1. Ga$_{2}$AlInAs$_{2}$Sb$_{2}$ (No. 6): DFT-LDA energy of mixing from InGa3As2Sb2 and InAl3As2Sb2 in the Pm structure 2.317 meV/atom